Cd2MgO3 [P3m1, no. 156], (11-20) slab, d_slab = 6.9 Å by PBE => calculated E_g (direct) 1.180 eV
K5Cl3Br2 [Immm, no. 71] by PBEsol => lattice constant a 4.474 Å, b lattice parameter 6.359 Å, unit-cell edge length c 22.46 Å, crystal density 2.399 g cm⁻³, mean NN distance 3.130 Å, shortest interatomic distance d_min 3.105 Å
ZrHf3O8 [I-42m, no. 121] by r²SCAN => calculated band gap 5.04 eV
SnPbO2 [Imma, no. 74] by rev-vdW-DF2 => calculated E_g (direct) 1.791 eV
Mg3CdTe4 [Pm, no. 6] by r2SCAN+D3(BJ) => static dielectric constant κ 7.8
GeSiCSn [R3m, no. 160], (11-20) slab, d_slab = 7.5 Å by SevenNet-l3i5 (machine-learned potential) => specific surface energy 0.90 J/m2
CoVSi [F-43m, no. 216], tin atom occupying a silicon lattice site (Sn_Si), 1 out of 8 by PBE => calculated largest E_g near the Fermi energy 0.568 eV, calculated gap between the highest occupied and lowest unoccupied levels 0.568 eV
Ga5P2As3 [R3m, no. 160] by MACE-MPA-0 (machine-learned potential) => cell volume per atom 22.5 A^3/atom
B4AlSbAs4 [Cm, no. 8] by PBE (remark: doubtful) => conduction-band effective mass 0.44 m₀
aluminum arsenide [I-4m2, no. 119], neutral vacant arsenic site (Va_As), -1% biaxial strain in the (001) plane, 32-atom supercell by LDA (remark: doubtful: the moment doesn't fit the electron count, so bands are partly filled on this k-mesh) => net spin magnetization integrated over the cell 0.852 μ_B, maximum site-projected spin moment 0.113 μ_B
Li8SeS3O16 [P1, no. 1] by PBEsol => conduction-band effective mass 1.71 m₀
Al5GaN6 [P31m, no. 157], carbon atom occupying a nitrogen lattice site (C_N) (site 1 of 3), 1 out of 18 by PBE => ΔE_sub 4.45 eV
Ag3Zn [P6_3/mmc, no. 194] by PET-OMAD-S (machine-learned potential) => heat of formation -0.04 eV/atom
Nb2TaC3 [P2/m, no. 10], tungsten atom occupying a tantalum lattice site (W_Ta), 1 out of 4 by SevenNet-l3i5 (machine-learned potential) => ΔE_sub 1.59 eV
MoPt [Pmma], (001) surface, 9.8 Å film by r2SCAN+rVV10 (remark: doubtful: it includes the strain energy of another functional's geometry) => specific surface energy 2.73 J/m2
Ti2PBr [P-6m2, no. 187] by vdW-DF2 (remark: doubtful) => density of states N(E) averaged over approximately E_F ± 0.2 eV 0.338 states/eV per atom
SnInAg [P3m1, no. 156], (11-20) slab, d_slab = 6.9 Å by PBEsol => specific surface energy 0.50 J/m2
Pb2SnGeSe4 [P4/mmm, no. 123] by MACE-MPA-0 (machine-learned potential) => Θ_D (elastic) 198.8 K
Sn2SSe3 [P3m1], neutral S-on-Sn antisite (next to 6 Se), 24-atom cell, from the pure elements by PBE+D3(BJ) => defect formation enthalpy ΔH_f 2.10 eV
In2TeSe [R3m, no. 160], sheet, layer count 1 by HSE06@PBE (remark: doubtful) => EA 3.92 eV
Zn2Mg3O5 [C2/m, no. 12], neutral vacant oxygen site (Va_O) (next to 2 Mg and 4 Zn), pure-element reservoirs, 30-atom supercell by PBEsol+D3(BJ) (remark: doubtful: it includes the strain energy of another functional's geometry) => defect formation enthalpy ΔH_f 5.41 eV
Sc4YN5 [C2/m, no. 12] by PBE => bulk modulus 186 GPa
Cs6Cl5Br [Cmmm] by PBE (remark: doubtful: it includes the strain energy of another functional's geometry) => heat of formation -1.91 eV/atom
Nb2TaP3 [Cc, no. 9], (010) slab, d_slab = 7.0 Å by PBEsol => workfunction 4.21 eV